La2ZnO4 (Pnma) by r²SCAN → self-trapped hole level depth 1.39 eV, self-trapping energy E_ST of a hole 0.573 eV